{"compound": "gaseous AlH2(OH2)", "system": "name: aquadihydridoaluminium", "method": "binary-encounter-Bethe (BEB) theory on G0W0 levels//ωB97X-D3(BJ)", "remark": "not checked against measurements", "electron energy at the ionization cross section maximum [eV]": 57}